NbBiSr2O6 [I4/m], 5 GPa; HSE06@PBE; calculated VBM–CBM gap 3.3 eV
Co2NiSi6 [Cmcm]; GFN1-xTB (tight binding); relative energy vs. I4/mmm ordering -1.751 meV/atom